Computed values

Within RPBE-D3//r2SCAN+rVV10, W(NtBu)2(NMe2)2 adsorbed on dried amorphous SiO2, with strained, exposed Si and 1.4 free OH per nm² (coverage 0.34 per nm², intact) (remark: the same calculation in r2SCAN+rVV10 missed its lab check; one small patch, and a learned potential made the glass; the surface is metastable, as it has a lower form) is found to have an adsorption energy, negative when adsorption is favourable of -2.68 eV. Within rev-vdW-DF2, ZrBr₄ on the bare copper (111) surface (coverage 1.14 per nm², intact) (remark: the same calculation in r2SCAN+rVV10 missed its lab check) is found to have an adsorption energy, negative when adsorption is favourable of -1.44 eV. Within rev-vdW-DF2, O₃ on the bare iridium (111) surface (coverage 0.98 per nm², intact) (remark: the same calculation in r2SCAN+rVV10 missed its lab check; at best metastable, as a reacted form is lower in r2SCAN+rVV10) is found to have an adsorption energy, negative when adsorption is favourable of -2.54 eV. Mo(NtBu)2(NMe2)2 adsorbed on bare Mo(110) (coverage 0.65 per nm², intact) was studied in vdW-DF2 (remark: the same calculation in r2SCAN+rVV10 missed its lab check; at best metastable, as a reacted form is lower in r2SCAN+rVV10), where its adsorption energy, negative when adsorption is favourable equals -2.61 eV. Within RPBE-D3//r2SCAN+rVV10, atomic Cl on hydroxylated monoclinic HfO₂(001) bearing 7.6 bridging OH per square nanometre (coverage 0.95 per nm²) (remark: not checked against measurements) is found to have an adsorption energy, negative when adsorption is favourable of -1.13 eV and an adsorption energy relative to ½ Cl₂ of 0.17 eV. Within RPA@PBEsol//r2SCAN+rVV10, AlMe3 adsorbate on Si(100)-(2×1) with every dimer atom carrying one Br (coverage 0.85 per nm², intact) (remark: not checked against measurements; counts from the monomer, though the vapour can be largely dimers; at best metastable, as a reacted form is lower in r2SCAN+rVV10) is found to have an adsorption energy, negative when adsorption is favourable of -0.31 eV. CuI adsorbed on Al-terminated θ-CuAl2(001) precovered with 10.9 Al per nm² (1.46 nm² cell) was studied in optB88-vdW//rev-vdW-DF2 (remark: the same calculation in rev-vdW-DF2 missed its lab check on clean surfaces; an adsorbed state may be short-lived; it may split as it lands), where its surface binding energy of the adsorbate, E_b (negative if bound) equals -3.58 eV and its change in E_ads with respect to the pristine surface (positive = less strongly bound) equals -0.39 eV. MoF₆ on the bare ruthenium (0001) surface (coverage 0.99 per nm², intact) was studied in RPA@PBEsol//r2SCAN+rVV10 (remark: not checked against measurements; at best metastable, as a reacted form is lower in r2SCAN+rVV10), where its adsorption energy, negative when adsorption is favourable equals -1.76 eV. CF4 adsorbed on Si0.5Ge0.5(100)-(2×1), with one Cl on each dimer atom (coverage 0.82 per nm², intact) was studied in RPBE-D3//r2SCAN+rVV10 (remark: not checked against measurements; one random arrangement of the alloy), where its adsorption energy, negative when adsorption is favourable equals -0.08 eV. Within rev-vdW-DF2//r2SCAN+rVV10, HCl on fluorinated α-Al₂O₃(0001) with 15.3 bridging F/nm² (coverage 0.73 per nm², intact) (remark: not checked against measurements) is found to have an adsorption energy, negative when adsorption is favourable of -0.13 eV. MgCp2 adsorbed on bare monoclinic ZrO2(-111) (coverage 0.75 per nm², intact) was studied in HSE06-D3//r2SCAN+rVV10 (remark: not checked against measurements; partly dissociated, with a bond stretched by over 18%), where its adsorption energy, negative when adsorption is favourable equals -2.32 eV. CO₂ on the silicon-terminated IrSi(011) surface, Miller index referred to axes b < a < c was studied in r2SCAN+rVV10//rev-vdW-DF2 (remark: the same calculation in rev-vdW-DF2 missed its lab check), where its surface binding energy of the adsorbate, E_b (negative if bound) equals -1.22 eV and its formation energy relative to H₂O(g), CH₄(g) and H₂(g) equals 1.10 eV. Within optB88-vdW//rev-vdW-DF2, Si/Ti-terminated Ti₅Si₃(0001) with adsorbed HN(CH₃)₂ (remark: the same calculation in rev-vdW-DF2 missed its lab check; the program warned about an electronic state) is found to have a surface binding energy of the adsorbate, E_b (negative if bound) of -1.46 eV and a formation energy relative to CH₄(g), NH₃(g) and H₂(g) of 0.41 eV. Within RPBE, the NO adsorption complex on fully NH-terminated TiN(111), the NH sitting in the following N layer positions (coverage 1.08 per nm², intact) (remark: not checked against measurements; an idealized termination; a bond of the surface opens) is found to have an adsorption energy, negative when adsorption is favourable of -0.10 eV. WCl6 adsorbed on Si-terminated tetragonal WSi2(112) precovered with 18.5 W per nm² (1.24 nm² cell) was studied in r2SCAN+rVV10//rev-vdW-DF2 (remark: the same calculation in rev-vdW-DF2 missed its lab check on clean surfaces; an adsorbed state may be short-lived; it may split as it lands; the layer is metastable), where its surface binding energy of the adsorbate, E_b (negative if bound) equals -6.55 eV. Al(CH₃CH(CH₂)CH₃)3* on Al/Ir-terminated IrAl(110) was studied in optB88-vdW//rev-vdW-DF2 (remark: the same calculation in rev-vdW-DF2 missed its lab check), where its surface binding energy of the adsorbate, E_b (negative if bound) equals -1.90 eV and its formation energy with Al(s), CH₄(g) and H₂(g) as reference states equals 5.68 eV.